crystal & symmetry & system & functional & remark & result \\
\hline
tungsten silicide (WSi$_2$) & I4/mmm & free-standing 1.36 nm thick (110) film, 6-atomic-layer film with current flowing along [1$\bar{1}$$\bar{1}$] at 300 K & PBEsol + non-self-consistent spin-orbit coupling on rescaled r²SCAN geometries & not checked against measurements & ballistic Landauer conductance per unit width at μ − E$_F$ = -0.2 eV 7.56 G₀/nm; ballistic Landauer conductance per unit width at μ − E$_F$ = -0.1 eV 7.40 G₀/nm; ballistic Landauer conductance per unit width at μ − E$_F$ = +0.1 eV 5.82 G₀/nm; ballistic Landauer conductance per unit width at μ − E$_F$ = +0.2 eV 5.69 G₀/nm \\
In$_3$Ir & P4$_2$/mnm & geometry optimized at the r²SCAN level & PBEsol & - & Fermi velocity averaged over the Fermi surface 4.38 ×10⁵ m/s \\
low-density a-InGaZnO$_4$ (ρ = 4.75 g/cm³) & - & O atom (bonded to 1 In and 2 Ga at 1.83 to 2.14 Å), melt-quench model no. 4, without defects & r²SCAN with semicore states & such values missed their lab check; a learned potential made the glass & oxygen-17 quadrupolar coupling C_Q 4.85 MHz \\
monoclinic (P21/c) ZrO2 with Ce on 12.5% of the cation sites, with the dopants filling adjacent cation planes in turn, normal to the polar phase's c axis & - & stress-free, Zr28Ce4O64 cell & LDA & - & direction-averaged clamped-strain static permittivity 21.1; smallest eigenvalue of the static ε$_r$ tensor at zero strain change 17.7; ε$_2$^S (static, ε$_1$^S ≤ ε$_2$^S ≤ ε$_3$^S, principal values) 21.9; largest eigenvalue of the static dielectric tensor at fixed strain 23.8 \\
Si(111), with one F on each top Si atom & - & etch step (*Si)2SiF2 + HF(g) → (*Si)SiF3 + *SiH (HF breaking the Si-Si back bond; once the site has reacted with 1 F2), 1.15 nm² cell & r²SCAN+rVV10 & this method missed its lab check on barriers; an adsorbed atom starts beneath the surface & activation energy from the adsorbed state 1.21 eV; E$_{TS}$ relative to the separated reactants 0.98 eV; overall barrier height, max(E$_j$ − E$_i$) for state j after state i 1.21 eV \\
HfO$_2$ in non-crystalline form & - & one Ar atom, guest in the most stable position of one cell, its centre 1.68 Å from the nearest atom of the empty glass, nearest guest–host pair Ar–O at 2.62 Å & PBE0-D3(BJ) on r²SCAN+rVV10 geometries & not checked against measurements; a learned potential made the glass; bonds of the glass change & dissolution energy (referenced to the free gas, negative if favorable) 1.68 eV \\
RhCp adsorbed on Rh(111) precovered with 7.9 CO per nm² & - & lateral cell area: 1.01 nm² & RPBE//rev-vdW-DF2 & the same calculation in rev-vdW-DF2 missed its lab check on clean surfaces & formation energy, ΔE$_{form}$, using solid Rh, CH$_4$ gas and H$_2$ gas as references 6.66 eV; adsorption energy relative to that on the clean surface (positive = destabilized) 0.44 eV \\
gas-phase reaction Al(vinyl)3 → Al(vinyl)2 + vinyl & - & - & CCSD(T)//PBE0-D3(BJ) & not checked against measurements & bond dissociation enthalpy, ΔH_298 385.8 kJ mol⁻¹ \\
an O vacancy with added S near the interface of amorphous Al2O3 on amorphous In3GaZn2O8 & - & 0.4 Å into the amorphous Al2O3 from interface 1 & HISS & one site in one model; a metastable level in HSE06; the passivant doesn't stay bonded at the defect; its depth differs with its charge; the same calculation in HSE06 missed its lab check & +4/+3 trap level above the valence band edge of amorphous In$_3$GaZn$_2$O$_8$ 2.56 eV \\
gas-phase reaction Ag(OMe) → AgH + HCHO & - & - & r²SCAN-D4//PBE0-D3(BJ) & not checked against measurements & enthalpy of activation at 298 K (one step) 111.1 kJ mol⁻¹ \\
ZnTe & F-43m & Sb on Zn's site & HSE06 & - & zero-phonon line energy E$_{ZPL}$ for capture of a hole by the defect with charge 0 1.33 eV; Franck–Condon relaxation energy on hole trapping by the 0 charge state 0.44 eV; mean phonon energy of the q → q + 1 hole-capture transition with q = 0 10 meV; Huang–Rhys factor (lower bound) for hole capture in the 0 charge state 44.3; classical activation barrier to radiationless hole capture at a centre of charge 0 0.45 eV; free-to-bound emission peak (radiative hole capture, initial q = 0) 0.89 eV \\
monoclinic gallia & - & chromium substituting for gallium, gallium site having 4 oxygen neighbours, mean distance 1.84 Å, excess of spin-up over spin-down worth 1 μB at charge +2 and 2 μB at charge +1, charge +1 relaxed to a metastable form & DD-r²SCAN & such barriers missed their lab check, and real ones can be far lower & classical activation energy for electron capture at charge +2, from the CC diagram 1.56 eV; Marcus barrier for electron capture in charge state +2 1.75 eV \\
Sc substituting for Al at the Σ3 (112)[1-10] symmetric tilt grain boundary in L12 Al3Sc & - & 1.22 solute atoms per nm² & PBEsol + Landauer transport & the same calculation in r2SCAN missed its lab check on pure metals' clean boundaries; may not be converged & change in specific resistance relative to the clean grain boundary 0.050 fΩ m²; AR 1.79 fΩ m²; electron reflection coefficient R (mean) 50.2 %; G/A (Landauer) 0.2810 ×10¹⁵ S/m² \\
otherwise hydrogen-terminated Si(001) 2x1 surface & - & reaction AsH3(g) → AsH2* + H* (dissociative adsorption) at the two atoms of one dimer (bare Ge and bare Ge), lateral cell area of 2.36 nm² & RPBE//r²SCAN+rVV10 & not checked against measurements & reactant adsorption energy (negative if bound) -0.23 eV; reaction energy from separated reactants to product -1.32 eV \\
the gas-phase dissociation CF3OCF=CF2 → CF3OCFCF + F & - & parent molecule: perfluoro(methyl vinyl ether) & ωB97M-V//ωB97X-D3(BJ) & not checked against measurements & D_0 5.53 eV \\
isolated system of one neutral technetium atom and one neutral bismuth atom & - & lowest unrestricted SCF solution located & scalar-relativistic r²SCAN & - & ⟨S²⟩(R = 1.5 Å) 2.03; ⟨S²⟩(R = 1.6 Å) 2.03; ⟨S²⟩(R = 1.8 Å) 2.05; ⟨S²⟩(R = 2 Å) 2.21; ⟨S²⟩(R = 2.2 Å) 6.24; ⟨S²⟩(R = 2.4 Å) 6.47 \\